Simulation summary

Calculations on AlF$_3$·H$_2$O in Cm, no. 8 with r2SCAN+rVV10 yield a density of 2.48 g/cm³, an energy above competing phases of 22 meV/atom and a cohesive energy of 4.66 eV/atom.